{"formula": "Si vacancy with added 4 H near the interface of SiO2 on the polar faces of 4H-SiC", "case": "0.7 Å deep in 4H-SiC, interface 1, Si-face (0001) 4H-SiC/SiO2", "xc": "r2SCAN", "remark": "one site in one model; one charge is only metastable; its depth differs with its charge; the same calculation in HSE06 missed its lab check", "(+1/0) charge transition level above the VBM of 4H-SiC [eV]": -3.69}